formula & symmetry & case & method & calculated band gap [eV] \\
\hline
VNbTi2O8 & C2/m & at 6 GPa & DFT-PBE & 0.00 \\